DFT results

ZrRhSb(2 1 0) in Pnma by r²SCAN => work function 4.19 eV
YNi4Ru(1 3 1) in Cmmm by r²SCAN => work function 4.20 eV
CsTi16Sb18(0 1 0) in Pmm2 by r2SCAN+rVV10 => work function 1.53 eV
Ti3BN(1 0 0) in Pnma by r²SCAN => work function 3.39 eV
TiAl2Si in Pmma, (001) surface by r²SCAN => work function 3.82 eV
B20 PtAl(2 0 1) in P213 by r²SCAN => work function 4.93 eV
PtTe(0 0 1) in P4/nmm by r2SCAN+rVV10 => work function 4.26 eV
CaRh3Zn2(10-11) in P6/mmm by PBEsol => work function 4.35 eV